Compound, Symmetry, Case, Functional, Remark, "Change in relaxed cleavage energy per manganese atom (energy of segregation from the crystal to the cleaved surface, negative means embrittlement) [eV]", Relative change in relaxed work of separation with respect to the pure crystal [%], Relaxed W_sep (total for the two surfaces) [J/m2]
MoSi2, I4/mmm, "cleavage through a sheet of Mn on Mo sites in the (001) plane, C11b structure, 2.44 Mn per nm² or 1 per 4 primitive cells of the plane, neutral cell, cut between atomic planes 1.33 Å apart, with Si outermost on both sides", PBEsol on rescaled r2SCAN geometries, not checked against measurements; may be of another magnetic state, -0.52, -3.9, 5.07